Computed values

## Mg3NiO4 in Pm-3m, No. 221, temperature: 600, mass of: Ni, mass: 24.3
Boltzmann equation in r2SCAN+U, with Ni's mass set to 24.3 results
mean relative phonon linewidth at 600 K (BTE, r2SCAN+U, one element's mass changed): 1.83 %
relative coherence contribution to the lattice thermal conductivity at 600 K (BTE, r2SCAN+U, mass of one element modified): 5.01 %
proportion of heat-carrying phonon scattering caused by 4-phonon interactions at 600 K (Peierls-Boltzmann equation, r2SCAN with a Hubbard U correction, one element assigned a different mass): 17.1 %
Λ50 at 600 K (phonon BTE, r2SCAN+U, mass of one element changed): 26.2 nm